Calculated properties

Within DFT (PBEsol), InGaAlP3 (P3m1) (+1% biaxial strain in the (0001) plane) is found to have a strain energy Es of 2.229 meV/atom and a mean in-plane stress (negative in compression) of 1.607 GPa.
ReO3-type tungsten trioxide (+1.6% uniaxial strain along [001], other dimensions held) was studied in PBE0@PBE, where its calculated band gap Eg equals 2.77 eV. When unstrained WO3 (P21/c) is measured, the band gap is 2.6 eV.